First-principles data

Compound; Symmetry; System; Theory; Result
BaN8OSi6; Imm2, No. 44; P = 9 GPa; LDA; V/N 11.1 Å³/atom
COSe; R3m; -; HSE06+D3; lowest optical phonon frequency at Γ (imaginary shown as negative) 73.22 1/cm
Ge2InO7Y; C2, No. 5; -; PBEsol; computed E_g (direct) 2.905 eV
NTa; P63/mmc, No. 194; -; optB88-vdW; N(E) within ~0.4 eV of E_F 0.182 states/eV per atom